## hexagonal NbB₂ (space group P6/mmm, hexagonal), vacancy-mediated migration of rhenium, on Nb's site, paired with a vacancy of Nb
PBEsol on r2SCAN geometries results
remark: the same calculation in r2SCAN missed its lab check
activation energy of diffusion at a fixed vacancy concentration: 5.21 eV

## orthorhombic TiSi₂ (space group Cmcm, orthorhombic), vacancy-mediated migration of tin, on Si's site, paired with a vacancy of Si, axes a < c < b
PBEsol on r2SCAN geometries results
remark: the same calculation in r2SCAN missed its lab check
activation energy of diffusion at a fixed vacancy concentration: 0.41 eV

## cubic Ni₃Si (space group Pm3̄m, cubic), vacancy-mediated migration of manganese, on Ni's site, paired with a vacancy of Ni
optB86b-vdW on r2SCAN geometries results
remark: the same calculation in r2SCAN missed its lab check; an upper bound
activation energy of diffusion at a fixed vacancy concentration: 0.98 eV

## cubic TiN (space group Fm3̄m, cubic), vacancy-mediated migration of cadmium, on Ti's site, paired with a vacancy of Ti
PBEsol on r2SCAN geometries results
remark: the same calculation in r2SCAN missed its lab check
activation energy of diffusion at a fixed vacancy concentration: 3.64 eV